DFT results

When Mo(CO)₆(ads) → Mo(CO)₅(ads) + CO(ads) on H-covered Mo(321), initial H coverage 10.8 atoms nm⁻² (1.67 nm² cell) is calculated with RPBE//rev-vdW-DF2 (remark: the saddle has no imaginary mode on a rigid slab; the clean surface was searched harder than the layer), the transition-state destabilization relative to the clean surface, both energies referenced to the gas (positive = less stable) is 2.00 eV.
When the reaction HI* → H* + I* on Ru(0001) precovered with 1.3 PhEt per nm² (1.59 nm² cell, PhEt: ethylbenzene) is calculated with optB88-vdW//rev-vdW-DF2 (remark: the same calculation in rev-vdW-DF2 missed its lab check on clean surfaces' barriers; the clean surface's value is doubtful; the clean surface's cell may differ in width), the transition-state destabilization relative to the clean surface, both energies referenced to the gas (positive = less stable) is 0.20 eV.
When H₂* → 2 H* on EtCp-precovered Rh(211) (2.2 EtCp/nm²) (1.78 nm² cell) is calculated with RPBE//rev-vdW-DF2 (remark: the layer rearranges into a higher form than its reference, and a lower one may exist; the search may have missed a lower arrangement of the layer; it binds differently on the clean surface; the clean surface's cell may differ in width), the transition-state destabilization relative to the clean surface, both energies referenced to the gas (positive = less stable) is 0.66 eV.